First-principles data

r²SCAN+rVV10 predicts that a t-Hf0.5Zr0.5O2 (110) slab in vacuum (P42/nmc, 6 cation layers) (indexed on a 3.6 × 3.6 × 5.2 Å cell, Hf and Zr in alternate planes, with 2 × (O added as a peroxide) on each face per 26 Å² cell) (remark: not checked against measurements; only metastable; rough) has a ΔE(S→T) of 3.2 eV.